First-principles data

Formula; Case; Method; Remark; Gibbs energy change on reaction at 500 K and 1 bar [kJ mol⁻¹]; Gibbs energy change on reaction at 700 K and 1 bar [kJ mol⁻¹]
the gas-phase reaction AlMeCl2(thf) → AlMeCl2 + THF; thf: tetrahydrofuran; ωB97M-V//PBE0-D3(BJ); this method missed its lab check; 42; 6
the gas-phase reaction Cr(PF3)3 → Cr(PF3)2 + PF3; -; ωB97M-V//PBE0-D3(BJ); "this method missed its lab check; a ground state's spin is unsure"; 6; -29
gas-phase reaction TiCl3(NHEt) → TiCl3(NH2) + C2H4; -; ωB97M-V//PBE0-D3(BJ); not checked against measurements; 0.0; -34
gas-phase reaction WOCl4(NH3) → WOCl4 + NH3; -; ωB97M-V//PBE0-D3(BJ); this method missed its lab check; 25; -2
the gas-phase reaction [InCl2(OAc)]2 → 2 InCl2(OAc); -; ωB97M-V//PBE0-D3(BJ); not checked against measurements; 17; -20